DFT results

compound; symmetry; theory; result
Ba2Sr2InGa3Al4; No. 107; r²SCAN; average DOS within approximately ±0.4 eV of the Fermi level 0.290 states/eV per atom
rock-salt TiC; No. 225; PBEsol; average DOS within approximately ±0.4 eV of the Fermi level 0.161 states/eV per atom
MgFe2O3; No. 71; PBEsol+SOC; "average DOS within approximately ±0.4 eV of the Fermi level 0.453 states/eV per atom; maximum site-projected spin moment 3.568 μB; maximum on-site orbital magnetic moment (absolute value) 0.069 μB"
Mo6AlGe; No. 200; mBEEF; average DOS within approximately ±0.4 eV of the Fermi level 0.448 states/eV per atom